DFT results

compound  symmetry  case  method  remark  result
WNbSi4  Amm2  -  PET-OMat-S (machine-learned potential)  -  VRH shear modulus G 72.62 GPa; Young's modulus (Voigt–Reuss–Hill average) 191.0 GPa; Poisson's ratio (Hill) 0.315; polycrystalline longitudinal elastic wave velocity vl 6.009 km/s; transverse elastic wave velocity in the polycrystal 3.123 km/s; Debye characteristic temperature from elastic data 427.1 K
SnGeSeTe  P4mm  -  PBEsol  doubtful: the gap is so narrow that the bands may be crossed or inverted  theoretical E_gap 0.0 eV
MnCuBaF6  P-31c  -  PBE+U  -  a-axis length 5.566 angstrom; cell length c 11.08 angstrom
In2CuLi  F-43m  -  LDA  doubtful: it includes the strain energy of another functional's geometry  ΔEf 0.0 eV/atom
PdNiGe  P4/nmm  -  SCAN  doubtful  electronic density of states near the Fermi level (within about 0.2 eV) 0.143 states/eV per atom
MnTiCa2O6  Fm-3m  cell parameters taken from Sr2TiMnO6  r2SCAN  -  magnetization M 0.3 Bohr magnetons per atom
rock-salt LiCl  Fm-3m  -  GLLB-SC  -  electron effective mass 0.49 m0
Co2Fe  P-6m2  +2.4% biaxial (0001) strain at constant perpendicular cell length  PBEsol  -  mean nearest-neighbour distance 2.456 angstrom; distance from cobalt to the closest atom in its first coordination shell 2.434 angstrom
Fe6PtCo  P4/mmm  -1.5% biaxial strain in the (110) plane  PBEsol  -  a-axis length 4.054 angstrom; cell length c 5.672 angstrom; ρ 10.50 g/cm3; mean nearest-neighbour distance 2.453 angstrom; distance from cobalt to the closest atom in its first coordination shell 2.431 angstrom; longest Co bond length in the first coordination shell 2.431 angstrom
bulk Janus 3R-MoSSe  -  [11-20] axis strained uniaxially by +1%  GFN1-xTB (tight binding)  -  strain-induced change in total energy 0.750 meV/atom; uniaxial stress (tension positive) 1.256 GPa
cubic silver tantalate  -  -  GLLB-SC  -  harmonic mean of the directional hole effective masses 1.493 m0
Ni2Co3Si10  Immm  under biaxial strain of +3% in the (001) plane  PBEsol  doubtful  strain-induced change in total energy 21.23 meV/atom